{"formula": "otherwise H-covered Si(001)-2×1", "case": "cell's unreacted Ge-H bonds (1, held in place) around the step GeH3* → GeH* + H2(g) (at the two atoms of one dimer (Ge-GeH3 and Ge-H)), 2.4 nm² cell", "xc": "PBEsol Born charges", "remark": "not checked against measurements; rough, from few k-points", "summed infrared intensity of their stretches (before the step, field normal to the surface) [km/mol]": 18}
{"formula": "α-cristobalite SiO2(101) slab bearing 4.9 single silanols (≡Si-OH) per square nanometer of surface", "case": "cell's unreacted O-H bonds (4, held in place) around the step O-H* + HfCp(NMe2)3 → O-Hf(C5H5)(NMe2)2* + HNMe2, cell area 1.6 nm²", "xc": "PBEsol Born charges", "remark": "not checked against measurements; the product may have lower forms; rough, from few k-points", "summed infrared intensity of their stretches (after the step, field normal to the surface) [km/mol]": 14}